Simulation summary

DFT (PBE) gives Ta$_{2}$O$_{5}$ (Pmmn, no. 59) a m$_{e}$* of 0.43 m_e.

DFT (PBE) gives InGa$_{2}$N$_{3}$ (Cm, no. 8) (+1% biaxial strain parallel to (100)) a m$_{e}$* of 0.06 m_e.